Calculated properties

crystal  symmetry  functional  result
Pb3ZrTi2O9  Pmm2, no. 25  r²SCAN  net magnetization 0.0 Bohr magnetons per atom
Zr3Ge2  P4/mbm  r²SCAN  volume 19 Å3/atom